- Y4PdGa3 (Pmm2, No. 25): DFT (r2SCAN) smallest gallium–gallium separation d_min 2.63 Å, NN Pd–Ga separation 2.71 Å, NN Y–Ga separation 3.00 Å, NN Y–Pd separation 3.01 Å
- SrRu2Sb2 (I4/mmm, No. 139): DFT (r2SCAN) NN Ru–Sb separation 2.58 Å, NN Sr–Sb separation 3.52 Å
- MgAuZn (Cmcm, No. 63): DFT (r2SCAN) smallest zinc–zinc separation d_min 2.60 Å, NN Au–Zn separation 2.65 Å, NN Mg–Au separation 2.81 Å
- Hf7Sb2As2 (Imm2, No. 44): DFT (r2SCAN) NN Hf–As separation 2.68 Å, NN Hf–Sb separation 2.83 Å